Calculated properties

| Crystal | Space group | System | Method | Remark | Specific surface energy [J/m2] |
|---|---|---|---|---|---|
| (111) cubic CdF₂ surface | - | d_slab = 9.5 Å | PBEsol+D3(BJ) | doubtful: it includes the strain energy of another functional's geometry | 0.64 |
| (112̄0) CuPt-ordered AlGaAs₂ surface | - | d_slab = 4.1 Å | LDA | doubtful: it includes the strain energy of another functional's geometry | 0.69 |
| (100) VTa₅C₆ surface | C2/m, monoclinic | d_slab = 19.8 Å | LDA | - | 1.72 |
| NaAuPb | Fmmm | (110) surface, 9.8 Å film | optB88-vdW | doubtful: it includes the strain energy of another functional's geometry | 0.41 |